Simulation summary

InGa$_{5}$P$_{3}$Sb$_{3}$ [P3m1]; TPSSh; V/N: 26 Å³/atom
Sc$_{6}$Tl$_{2}$InS$_{3}$ [C2/m]; MACE-MPA-0 (machine-learned potential); V/N: 21 Å³/atom
MgHgO$_{2}$ [R-3m], at 16 GPa; GGA-PBEsol; V/N: 12 Å³/atom
AgCuGa$_{2}$S$_{2}$Te$_{2}$ [C2]; HSE; V/N: 25 Å³/atom
Al2NP [R3m]; DFT-LDA; V/N: 15 Å³/atom
K3GeSe3 [C2/m], -3.6% biaxial strain in the (010) plane; r²SCAN; V/N: 30 Å³/atom
TiSi$_{5}$Mo$_{2}$Ru$_{4}$ [I4/mmm]; r²SCAN; V/N: 13 Å³/atom
PdAgC$_{2}$ [R-3m]; r²SCAN; V/N: 13 Å³/atom
Mo$_{2}$TaNbC$_{4}$ [Pmm2]; GGA-PBEsol; V/N: 11 Å³/atom
In$_{2}$Ga$_{2}$Te$_{3}$Se$_{3}$ [Cm]; r2SCAN+D3(BJ); V/N: 29 Å³/atom
MgInGaO4 [R3m], -3% biaxial strain in the (0001) plane; SevenNet-l3i5 (machine-learned potential); V/N: 12 Å³/atom
Mg2NbAu3 [P4/mmm]; PET-OMat-S (machine-learned potential); V/N: 18 Å³/atom
SnSi$_{3}$Ge$_{4}$ [P-43m]; r²SCAN; V/N: 23 Å³/atom
MoW$_{2}$Ru$_{9}$ [P-3m1]; r²SCAN; V/N: 14 Å³/atom
Mg$_{2}$HfZrN$_{4}$ [P2/m]; MS1; V/N: 11 Å³/atom
In$_{2}$TeS [Pmn2$_{1}$]; GGA-PBEsol; V/N: 27 Å³/atom